PtS (P42/mmc); DFT-PBEsol (remark: without LO-TO splitting); highest phonon wavenumber at q = 0 (without LO–TO splitting): 478 cm-1
trigonal Hg6S5Se (P31m), on the lattice of Cd6S5Se; hybrid DFT (HSE06); calculated min. direct gap: 0.389 eV
orthorhombic TiMnFePt (Pmmm); MACE-MPA-0 (machine-learned potential) (remark: doubtful: it relaxed to a cell whose proportions differ from the given one's by over 8%); G_VRH: 70.19 GPa; E_VRH: 185.1 GPa; Poisson's ratio (Voigt–Reuss–Hill average): 0.319; longitudinal acoustic velocity (polycrystalline average): 5.000 km/s; v_t (polycrystal): 2.579 km/s; Debye characteristic temperature from elastic data: 357.4 K
trigonal Mg3Nb6O11 (P-3m1); evGW@r²SCAN; calculated bandgap: 1.41 eV